Simulation summary

Y₃Si₅/Si(100) metal-semiconductor junction, with interfacial Ca; r2SCAN with HSE06 band edges (remark: this method failed its lab check); barrier height Φ_Bn 0.24 eV; barrier height Φ_Bp 0.88 eV